Simulation summary

compound; method; result
Sr–As complex in 25-nm-thick Ga20In16N36; HSE06 with charge correction, with the valence edge from PBE+U shifted to HSE06; defect level above the VBM 1.142 eV
Ga19In17N36:Sr (10 nm thick); VASP (PBE+U); "defect level above the VBM 0.7518 eV; Eb (electron capture) 0.141 eV; decimal logarithm of the non-radiative Shockley–Read–Hall lifetime -8.40 s; IQE at J = 1000 A/cm² 26.8 %"
beryllium in Al26Ga10N36; HSE06 with charge correction, and PBE+U band edges corrected to HSE06; "defect level above the VBM 0.9090 eV; photoluminescence energy 2.84 eV"
Ga25In11N36:Ba (30 nm thick); HSE06 with charge correction, with the valence edge from PBE+U shifted to HSE06; defect level above the VBM 1.121 eV
barium in GaN; HSE06 with charge correction, and PBE+U band edges corrected to HSE06; "defect level above the VBM 1.314 eV; photoluminescence energy 1.50 eV"
phosphorus in Al8Ga28N36; VASP (PBE+U); "defect level above the VBM 0.1099 eV; log₁₀ of the hole capture rate constant -6.67 cm³/s; peak temperature in deep level transient spectroscopy 57.5 K; photoluminescence energy 3.43 eV"
Sr in 600 nm of Ga18In18N36, doped to 1e17 cm⁻³; VASP (PBE+U); "defect level above the VBM 0.7751 eV; decimal logarithm of the non-radiative Shockley–Read–Hall lifetime -9.41 s; voltage at open circuit 1.12 V; log10 of the dark current per unit area -13.3 A/cm²"
carbon–germanium defect pair in the Ga30In6N36 lattice; HSE06 with charge correction, and PBE+U band edges corrected to HSE06; "defect level above the VBM 0.4302 eV; photoluminescence energy 1.84 eV"
carbon in Al22Ga9In5N36; VASP (PBE+U); "defect level above the VBM 1.260 eV; log₁₀ of the hole capture rate constant -11.8 cm³/s; peak temperature in deep level transient spectroscopy 744 K; radiative electron trapping coefficient 0.241 10⁻¹³ cm³/s"
800 nm Ga14In22N36 layer (doping level 4E17/cm³) containing Ca impurities; VASP (HSE06 on PBE+U geometries); "defect level above the VBM 0.4554 eV; decimal logarithm of the non-radiative Shockley–Read–Hall lifetime -9.50 s; voltage at open circuit 0.904 V; solar cell efficiency η 5.67 %; log10 of the dark current per unit area -14.8 A/cm²"
magnesium–phosphorus defect pair in the Al4Ga30In2N36 lattice; VASP (PBE); "defect level above the VBM 0.7043 eV; peak temperature in deep level transient spectroscopy 386 K; photoluminescence energy 2.37 eV; radiative electron trapping coefficient 0.739 10⁻¹³ cm³/s"
Be–O complex in 10-nm-thick Ga17In19N36; VASP (PBE+U); defect level above the VBM 0.1694 eV
Ba in 10 nm of Al9Ga12In15N36; HSE06 with charge correction, with the valence edge from PBE+U shifted to HSE06; defect level above the VBM 1.157 eV
Ga21In15N36:Ca (250 nm thick, background doping 1e18 cm⁻³); VASP (PBE+U); "defect level above the VBM 0.4558 eV; decimal logarithm of the non-radiative Shockley–Read–Hall lifetime -5.96 s; voltage at open circuit 1.51 V; log10 of the dark current per unit area -26.3 A/cm²"
Ga17In19N36:Ca (20 nm thick); VASP (HSE06 on PBE+U geometries); "defect level above the VBM 0.5157 eV; Eb (electron capture) 0.179 eV; decimal logarithm of the non-radiative Shockley–Read–Hall lifetime -7.48 s"
arsenic in Ga32In4N36; HSE06 with charge correction, and PBE+U band edges corrected to HSE06; "defect level above the VBM 0.4557 eV; photoluminescence energy 2.03 eV"